Computed values

iron gold selenide Fe8AuSe15 in P1, (121) surface
functional: r2SCAN meta-GGA
surface energy per unit area: 0.4 J/m^2

potassium zinc phosphide KZnP in P6_3/mmc, (11-24) surface
functional: r2SCAN+rVV10
surface energy per unit area: 0.6 J/m^2

AuPO4(111) slab in C2/c
functional: r2SCAN meta-GGA
surface energy per unit area: 0.9 J/m^2

hafnium beryllium nitride Hf4BeN2 in Cmcm, (023) surface
functional: r2SCAN meta-GGA
surface energy per unit area: 2.3 J/m^2